Simulation summary

Q: What does GFN1-xTB (tight binding) give for monoclinic gallium aluminum nitride Ga3AlN4 [Cm, No. 8] ((001) biaxial strain, ε = -1%)?
A: The mean atomic volume is 13 Å^3/atom.